First-principles data

At the PBEsol level, orthorhombic NaTlZn₂F₆ (sodium thallium zinc fluoride) (Pmm2) (pressure: 7.5 GPa) shows a maximum distance from Tl to its first-shell neighbors of 2.908 Å and a volume strain εV of -7.815 %.

According to PBE, orthorhombic TlGaSeTe (Fmmm) has a maximum distance from Tl to its first-shell neighbors of 3.588 Å.